Simulation summary

decomposition Mo((CH3)3CN)2(N(CH3)2)2(a) → Mo(CH3C(CH2)(CH3)N)((CH3)3CN)(N(CH3)2)2(a) + H(a) on pre-covered Mo(321), 9.0 NH nm⁻², slab area 1.67 × 10⁻¹⁴ cm² per cell | harmonic transition-state theory on optB88-vdW//rev-vdW-DF2 (remark: the same calculation in rev-vdW-DF2 missed its lab check on clean surfaces' barriers; the layer rearranges into a higher form than its reference, and a lower one may exist; it may split as it lands; the barrier may be far too high, as the path may not begin at the reactant's lowest pose; the search may have missed a lower arrangement of the layer; may be too fast, as any rise to the separated fragments isn't counted) | log10 of the forward rate constant in s⁻¹ (200 °C) -6.8 | log10 of the forward rate constant in s⁻¹ (300 °C) -2.8 | log10 of the forward rate constant in s⁻¹ (400 °C) 0.0
reaction NiCp(NO)* → Ni(cyclo[CCHCHCHCH])(NO)* + H* on Ni-terminated δ-Ni2Si(100) (axes b < a < c) precovered with 7.6 H per nm², slab area 1.05 × 10⁻¹⁴ cm² per cell | harmonic transition-state theory on r2SCAN+rVV10//rev-vdW-DF2 (remark: the same calculation in rev-vdW-DF2 missed its lab check on clean surfaces' barriers; the layer rearranges into a higher form than its reference, and a lower one may exist; the barrier may be too high, as the path starts above the reactants' lowest state; may be too fast, as any rise to the separated fragments isn't counted) | log10 of the forward rate constant in s⁻¹ (200 °C) -3.6 | log10 of the forward rate constant in s⁻¹ (300 °C) -0.5 | log10 of the forward rate constant in s⁻¹ (400 °C) 1.6
Co(CH2CHCH2)(CO)3* ⟶ Co(CH2CHCH2)(CO)2* + CO* on Co/Si-terminated CoSi(100) with a N(CH3)2 areal density of 2.6 per nm², slab area 1.56 × 10⁻¹⁴ cm² per cell | harmonic transition-state theory on RPBE//rev-vdW-DF2 (remark: an adsorbed state may be short-lived; may be too fast, as any rise to the separated fragments isn't counted; the reactant is unbound in this method, so this means little) | log10 of the forward rate constant in s⁻¹ (200 °C) 12.2 | log10 of the forward rate constant in s⁻¹ (300 °C) 12.4 | log10 of the forward rate constant in s⁻¹ (400 °C) 12.5
dissociation of adsorbed CH3CH2I to adsorbed CH2CH2I and H on Ir(111) with 3.1 preadsorbed acetylacetonate ligands per nm², 1.61 nm² cell, acac: acetylacetonate | harmonic transition-state theory on r2SCAN+rVV10//rev-vdW-DF2 (remark: the same calculation in rev-vdW-DF2 missed its lab check on clean surfaces' barriers; the layer has a lower arrangement that the search missed; the barrier may be too high, as the path starts above the reactants' lowest state; the layer rearranges into a higher form than its reference, and a lower one may exist; the search may have missed a lower arrangement of the layer) | log10 of the forward rate constant in s⁻¹ (200 °C) 0.7 | log10 of the forward rate constant in s⁻¹ (300 °C) 2.7 | log10 of the forward rate constant in s⁻¹ (400 °C) 4.1 | log10 of the reaction probability per collision from the gas (300 °C, if the layer doesn't block it) -10.4
Ru(PF3)3* dissociation into Ru(PF3)2* and PF3* on the Al/Ru-terminated RuAl(110) surface | harmonic transition-state theory on rev-vdW-DF2 (remark: this method missed its lab check on barriers) | log10 of the forward rate constant in s⁻¹ (200 °C) 11.0 | log10 of the forward rate constant in s⁻¹ (300 °C) 11.3 | log10 of the forward rate constant in s⁻¹ (400 °C) 11.6
reaction Ni(Me-amd)2* → Ni(CH3NC(CH3)NCH2)(Me-amd)* + H* on Ni/Si-terminated NiSi(111) precovered with 3.9 I per nm², 1.54 nm² cell, Me-amd: N,N'-dimethylacetamidinate | harmonic transition-state theory on r2SCAN+rVV10//rev-vdW-DF2 (remark: the same calculation in rev-vdW-DF2 missed its lab check on clean surfaces' barriers; the surface itself rearranges; the layer rearranges into a higher form than its reference, and a lower one may exist; an adsorbed state may be short-lived; it may split as it lands; the barrier may be far too high, as the path may not begin at the reactant's lowest pose; may be too fast, as any rise to the separated fragments isn't counted) | log10 of the forward rate constant in s⁻¹ (200 °C) 0.5 | log10 of the forward rate constant in s⁻¹ (300 °C) 2.6 | log10 of the forward rate constant in s⁻¹ (400 °C) 4.0
reaction HCl* → Cl* + H* on Al-terminated Al3Ta(110) precovered with 8.6 Cl per nm², slab area 1.4 × 10⁻¹⁴ cm² per cell | harmonic transition-state theory on r2SCAN+rVV10//rev-vdW-DF2 (remark: the same calculation in rev-vdW-DF2 missed its lab check on clean surfaces' barriers; the surface itself rearranges; the layer has a lower arrangement that the search missed; may include a further rebuilding of the surface) | log10 of the forward rate constant in s⁻¹ (200 °C) 4.6 | log10 of the forward rate constant in s⁻¹ (300 °C) 5.9 | log10 of the forward rate constant in s⁻¹ (400 °C) 6.7
elementary step SiHCl3* → SiCl3* + H* on the Si termination of tetragonal WSi2(112) at 8.0 nm⁻² Cl precoverage, slab area 1.24 × 10⁻¹⁴ cm² per cell | harmonic transition-state theory on optB88-vdW//rev-vdW-DF2 (remark: the same calculation in rev-vdW-DF2 missed its lab check on clean surfaces' barriers; the surface itself rearranges; the layer rearranges into a lower form than its reference; counts from the reactant's rearranged layer; the top may be too high, as its layer is in a higher form than the reactant's; may include a further rebuilding of the surface; may be too fast, as any rise to the separated fragments isn't counted) | log10 of the forward rate constant in s⁻¹ (200 °C) -21.4 | log10 of the forward rate constant in s⁻¹ (300 °C) -15.6 | log10 of the forward rate constant in s⁻¹ (400 °C) -11.5
surface reaction SiH4* → SiH3* + H* on silicon-terminated TaSi2(10-12) precovered with 7.9 CH3O/nm², slab area 1.53 × 10⁻¹⁴ cm² per cell | harmonic transition-state theory on rev-vdW-DF2 (remark: this method missed its lab check on clean surfaces' barriers; the surface itself rearranges; the layer rearranges into a lower form than its reference; an adsorbed state may be short-lived; it may split as it lands; the layer has a lower arrangement that the search missed; counts from the reactant's rearranged layer; the top may be too high, as its layer is in a higher form than the reactant's; the search may have missed a lower arrangement of the layer; may include a further rebuilding of the surface) | log10 of the forward rate constant in s⁻¹ (200 °C) 7.9 | log10 of the forward rate constant in s⁻¹ (300 °C) 8.3 | log10 of the forward rate constant in s⁻¹ (400 °C) 8.5
reaction Co(iPr-dad)2* → Co(iPr-dad)* + iPr-dad* on Si-terminated CoSi2(111) precovered with 2.0 N(CH3)2 per nm², 1.49 nm² cell, iPr-dad: 1,4-diisopropyl-1,4-diazabutadiene | harmonic transition-state theory on rev-vdW-DF2 (remark: this method missed its lab check on clean surfaces' barriers; the barrier may be too high, as the path starts above the reactants' lowest state; DFT didn't follow the whole path; may be too fast, as any rise to the separated fragments isn't counted) | log10 of the forward rate constant in s⁻¹ (200 °C) -8.6 | log10 of the forward rate constant in s⁻¹ (300 °C) -5.5 | log10 of the forward rate constant in s⁻¹ (400 °C) -3.3 | log10 of the reaction probability per collision from the gas (300 °C, if the layer doesn't block it) -16.2
reaction NiCp(NO)* → Ni(NO)* + (Cp)* on Al/Ni-terminated NiAl(110) precovered with 3.0 (Cp) per nm², slab area 1.64 × 10⁻¹⁴ cm² per cell | harmonic transition-state theory on rev-vdW-DF2 (remark: this method missed its lab check on clean surfaces' barriers; a lower path may have been missed; only an estimate, as no saddle converged; may be too fast, as any rise to the separated fragments isn't counted) | log10 of the forward rate constant in s⁻¹ (200 °C) -8.7 | log10 of the forward rate constant in s⁻¹ (300 °C) -4.6 | log10 of the forward rate constant in s⁻¹ (400 °C) -1.7 | log10 of the reaction probability per collision from the gas (300 °C, if the layer doesn't block it) -9.0
the reaction cyclo[C(CH3)(CHC(CH3)(O))OSi]* → SiOC(CH3)(CHC(CH3)(O))* on Rh(100) | harmonic transition-state theory on r2SCAN+rVV10//rev-vdW-DF2 (remark: the same calculation in rev-vdW-DF2 missed its lab check on barriers; further bonds break past the saddle) | log10 of the forward rate constant in s⁻¹ (200 °C) -1.7 | log10 of the forward rate constant in s⁻¹ (300 °C) 0.9 | log10 of the forward rate constant in s⁻¹ (400 °C) 2.7 | log10 of the backward rate constant in s⁻¹ (300 °C) 5.9
Mo(NH2)(CO)4* → Mo(NH2)(CO)3* + CO* on the Mo/N-terminated β-Mo2N(001) surface | harmonic transition-state theory on r2SCAN+rVV10//rev-vdW-DF2 (remark: the same calculation in rev-vdW-DF2 missed its lab check on barriers; a ligand is bound by another atom than usual; the barrier may be far too high, as the path may not begin at the reactant's lowest pose) | log10 of the forward rate constant in s⁻¹ (200 °C) 8.0 | log10 of the forward rate constant in s⁻¹ (300 °C) 9.0 | log10 of the forward rate constant in s⁻¹ (400 °C) 9.7
elementary step Si2H6* → SiH3SiH2* + H* on the Si termination of tetragonal MoSi2(112) at 6.5 nm⁻² Br precoverage, slab area 1.24 × 10⁻¹⁴ cm² per cell | harmonic transition-state theory on RPBE//rev-vdW-DF2 (remark: the surface itself rearranges; the layer has a lower arrangement that the search missed; the reactant is unbound in this method, so this means little) | log10 of the forward rate constant in s⁻¹ (200 °C) -7.5 | log10 of the forward rate constant in s⁻¹ (300 °C) -4.2 | log10 of the forward rate constant in s⁻¹ (400 °C) -1.9
the reaction AlH2* + CuCl* → AlH2Cl* + Cu* on Al/Cu-terminated η2-CuAl(001) (axes b < c < a) | harmonic transition-state theory on r2SCAN+rVV10//rev-vdW-DF2 (remark: the same calculation in rev-vdW-DF2 missed its lab check on barriers; the saddle is only one stage's, and another may be higher; DFT didn't follow the whole path) | log10 of the forward rate constant in s⁻¹ (200 °C, per site at unit coverages) 9.6 | log10 of the forward rate constant in s⁻¹ (300 °C, per site at unit coverages) 10.4 | log10 of the forward rate constant in s⁻¹ (400 °C, per site at unit coverages) 10.9 | log10 of the backward rate constant in s⁻¹ (300 °C, per site at unit coverages) 13.1
Hf(NH3)I4* dissociation into HfI4* and NH3* on the Hf/N-terminated HfN(100) surface | harmonic transition-state theory on r2SCAN+rVV10//rev-vdW-DF2 (remark: the same calculation in rev-vdW-DF2 missed its lab check on barriers; only an estimate, as no saddle converged) | log10 of the forward rate constant in s⁻¹ (200 °C) 4.1 | log10 of the forward rate constant in s⁻¹ (300 °C) 5.9 | log10 of the forward rate constant in s⁻¹ (400 °C) 7.2 | log10 of the backward rate constant in s⁻¹ (300 °C, per site at unit coverages) 5.1